First-principles data

Compound; Space group; Case; Theory; Hole conductivity effective mass (directional harmonic mean) [m₀]
CsSb2Se4; #2; +3% biaxial strain in the (001) plane; DFT-LDA; 0.731